Calculated properties

According to r2SCAN+rVV10, β-Si$_{3}$N$_{4}$(10$\bar{1}$0) with 4.5 NH$_{2}$ and 4.5 NH per nm², after Br-for-NH$_{2}$ exchange at 1.5 per nm² (1.32 nm² cell) has a number of broken back bonds in the cell of 0.

At the r2SCAN+rVV10 level, F/Si(111), coverage 1.3 F nm⁻², adsorbed on the clean 2×2 adatom/rest-atom reconstruction (1.53 nm² cell) shows a number of broken back bonds in the cell of 0.

At the r2SCAN+rVV10 level, initially bare (111)-oriented Cu$_{2}$O after a surface uptake of 0.8 × 10¹⁴ HCl/cm² (1.24 nm² cell) (remark: a rebuilt layer, which a real surface needn't reach; its electronic state is in doubt) shows a number of broken back bonds in the cell of 17.

At the r2SCAN+rVV10 level, α-quartz SiO2(10-10) with 7.6 vicinal silanols per nm², after adsorbing 6.1 HF per nm² (1.31 nm² cell) shows a number of broken back bonds in the cell of 0.

At the r2SCAN+rVV10 level, hydroxylated monoclinic ZrO2(001), with 7.5 bridging OH per nm², after adsorbing 1.9 HF per nm² (1.07 nm² cell) shows a number of broken back bonds in the cell of 0.

According to r2SCAN+rVV10, mixed H/F-terminated Ge(111), made from the one-H-per-top-Ge-atom surface by replacing 2.4 H per nm² with F (1.25 nm² cell) has a number of broken back bonds in the cell of 0.

According to r2SCAN+rVV10, ZrN(100) from a bare start, with 1.2 N per nm² substituted, each by 3 Cl (0.84 nm² cell) has a number of broken back bonds in the cell of 0.

According to r2SCAN+rVV10, Au(111) + 10.3 F/nm² (adsorbed on the bare surface) (0.87 nm² cell) (remark: a rebuilt layer, which a real surface needn't reach) has a number of broken back bonds in the cell of 11.

At the r2SCAN+rVV10 level, Rh(111) + 12.1 Br/nm² (adsorbed on the bare surface) (0.75 nm² cell) (remark: a rebuilt layer, which a real surface needn't reach; r2SCAN+rVV10's magnetism here may be an artefact) shows a number of broken back bonds in the cell of 9.

According to r2SCAN+rVV10, AlN(0001) with 0.75 ML F (relative to top-layer Al) and 1.0 HF nm⁻² adsorbed (1.00 nm² cell) (remark: a rebuilt layer, which a real surface needn't reach; the polar slab has an unscreened field) has a number of broken back bonds in the cell of 3.

At the r2SCAN+rVV10 level, rutile SnO$_{2}$ with 1.6 substitutions per nm² (2 Br for one O) on its originally clean (110) facet (1.29 nm² cell) (remark: sensitive to the slab's thickness) shows a number of broken back bonds in the cell of 0.

At the r2SCAN+rVV10 level, Cl/Si$_{0.5}$Ge$_{0.5}$(100)-p(2×2) (buckled dimers) at 9.8 Cl nm⁻², from the clean surface (1.23 nm² cell) (remark: a rebuilt layer, which a real surface needn't reach; one random arrangement of the alloy) shows a number of broken back bonds in the cell of 12.